DFT results

formula; symmetry; theory; remark; result
Al4Si4AsP3; #8; GGA-PBEsol; -; "hole mass (harmonic mean over directions) 0.274 m_e; shear modulus (Hill average) 48.43 GPa; Young's modulus (Hill average) 122.1 GPa; highest zone-centre vibration of the computed cell 486.0 cm⁻¹; energy of mixing from AlSiP and AlSiAs in the P3m1 structure 0.207 meV/atom; Poisson's ratio (Hill average) 0.260"
LaBi4AgS8; #160; MVS; -; hole mass (harmonic mean over directions) 1.168 m_e
ZnHgS2; Pmn21; HISS; -; "hole mass (harmonic mean over directions) 0.361 m_e; energy of mixing from ZnS and HgS in the P42/mnm structure 31.97 meV/atom"
Mg7BeSe8; #156; mBEEF; -; hole mass (harmonic mean over directions) 0.659 m_e
Cs2AuF; #166; SCAN; doubtful; hole mass (harmonic mean over directions) 3.030 m_e
RbAlSiO4; #82; r²SCAN; doubtful; hole mass (harmonic mean over directions) 1.918 m_e
SnHg2TeSSe; P21; WC; -; hole mass (harmonic mean over directions) 0.563 m_e
Al2SiS; #122; GGA-PBEsol; -; "hole mass (harmonic mean over directions) 0.584 m_e; shear modulus (Hill average) 33.15 GPa; Young's modulus (Hill average) 85.72 GPa; elastic constant C11 95.67 GPa; elastic constant C12 58.26 GPa"
Au2Ga2SeS3; #8; r²SCAN; -; "hole mass (harmonic mean over directions) 0.587 m_e; highest zone-centre vibration of the computed cell 371.5 cm⁻¹; energy of mixing from AuGaSe2 and AuGaS2 in the I-42m structure 1.449 meV/atom"
Mg4HgSeTe4; Imm2; r²SCAN; -; "hole mass (harmonic mean over directions) 0.427 m_e; highest zone-centre vibration of the computed cell 284.4 cm⁻¹"
MgTiN2; #59; GGA-PBEsol; -; hole mass (harmonic mean over directions) 0.473 m_e
La4SeS3F4; #42; GGA-PBEsol; -; "hole mass (harmonic mean over directions) 0.542 m_e; shear modulus (Hill average) 42.94 GPa; Young's modulus (Hill average) 111.7 GPa; highest zone-centre vibration of the computed cell 366.6 cm⁻¹; energy of mixing from LaSF and LaSeF in the P-6m2 structure 4.823 meV/atom; Poisson's ratio (Hill average) 0.301"
ZrTiS4Br4; #5; vdW-DF-C09; -; "hole mass (harmonic mean over directions) 2.050 m_e; highest zone-centre vibration of the computed cell 542.1 cm⁻¹"
AuAlSe2; #166; r²SCAN; -; hole mass (harmonic mean over directions) 0.507 m_e
BaSnTe2; #166; mBEEF; doubtful; hole mass (harmonic mean over directions) 0.386 m_e
CsZnSbBr6; #149; GGA-PBEsol; doubtful; hole mass (harmonic mean over directions) 5.626 m_e